First-principles data

With BEEF-vdW on rev-vdW-DF2 geometries, we obtain for an ordered monolayer of the thiol C11H25NS (R-SH → RS* + ½ H2, R = 11-aminoundecyl) on clean Ta(110) (areal density 5.21 nm⁻², 2-molecule supercell) (remark: not checked against measurements) a ΔE$_{rxn}$ per molecule (vs uncoated surface + gas, negative if favourable) of -2.96 eV and a substrate work function before coating of 5.01 eV.
With optB88-vdW on rev-vdW-DF2 geometries, we obtain for an ordered monolayer of the carboxylic acid C3H6O2 (R-COOH → RCOO* + H*, R = ethyl, H* on a surface anion) on bare GaN(10-10) (2.43 molecules per nm², 2 per cell) (remark: not checked against measurements) a ΔE$_{rxn}$ per molecule (vs uncoated surface + gas, negative if favourable) of -3.71 eV.
Calculations on an ordered monolayer of the phosphonic acid C6H2F5O3P (R-PO(OH)2 → RPO3H* + ½ H2, R = pentafluorophenyl) on bare (100) surface of TiN (areal density 2.8 nm⁻², 1-molecule supercell) with optB88-vdW on rev-vdW-DF2 geometries (remark: not checked against measurements) yield a ΔE$_{rxn}$ per molecule (vs uncoated surface + gas, negative if favourable) of -3.49 eV.
Calculations on an ordered monolayer of the sulfonic acid C6H6O3S (R-SO3H → RSO3* + H*, R = phenyl, H* on a surface anion) on clean rutile GeO$_{2}$ (110) surface (areal density 4.2 nm⁻², 3-molecule supercell) with r²SCAN+rVV10 on rev-vdW-DF2 geometries (remark: not checked against measurements; sensitive to the slab's thickness; not every molecule is bonded to the surface; protons moved, so the layer isn't quite the equation's product) yield a ΔE$_{rxn}$ per molecule (vs uncoated surface + gas, negative if favourable) of -2.29 eV.